bare W(110), reaction HfCl4 → HfCl3* + Cl* at a full inhibitor layer of hexafluoroacetylacetone (enol) (bound by Hhfac → C5HO2F6* + ½ H2; 2.0 per nm²), less one molecule per cell,, 1.48 nm² cell; rev-vdW-DF2//r2SCAN+rVV10 (remark: not checked against measurements); transition-state energy (relative to the separated reactants) -2.12 eV; shift of the transition-state energy by the inhibitor (inhibited less uninhibited surface, each at its best site) 0.50 eV; reaction energy (from the separated reactants to the adsorbed products) -2.31 eV
a-SiO2 with an OH site density of 4.1 sites/nm², reaction [C6H4N3]* + Hf(NMe2)4 → NMe2* + [C6H4N3]Hf(NMe2)3 (Hf(NMe2)4 = tetrakis(dimethylamido)hafnium) at a full inhibitor layer of benzotriazole (bound by benzotriazole + OH* → C6H4N3* + H2O; 2.1 per nm²), less one molecule per cell,, 1.45 nm² cell; rev-vdW-DF2//r2SCAN+rVV10 (remark: not checked against measurements; an unconfirmed saddle; one patch of a glass that a learned potential made; the reference layer relaxed to a lower form; the slab has a lower form); transition-state energy (relative to the separated reactants) -0.44 eV; activation barrier (from the adsorbed state) 0.30 eV
bare Mo(110), reaction Mo(CO)6 → Mo(CO)5* + CO* at a full inhibitor layer of butyl(dimethylamino)dimethylsilane (bound by SiMe2(nBu)(NMe2) → SiC8H20N* + ½ H2; 2.0 per nm²), less one molecule per cell,, 1.54 nm² cell; rev-vdW-DF2//r2SCAN+rVV10 (remark: not checked against measurements); transition-state energy (relative to the separated reactants) -4.59 eV; shift of the transition-state energy by the inhibitor (inhibited less uninhibited surface, each at its best site) 0.04 eV; reaction energy (from the separated reactants to the adsorbed products) -4.86 eV
a-Al2O3 with an OH site density of 7.2 sites/nm², reaction O-H* + MoOCl4 → O-MoOCl3* + HCl, 1.11 nm² cell; optB88-vdW//r2SCAN+rVV10 (remark: r2SCAN+rVV10 missed its lab check on barriers; one patch of a glass that a learned potential made; other bonds change too; the slab has a lower form); transition-state energy (relative to the separated reactants) -1.20 eV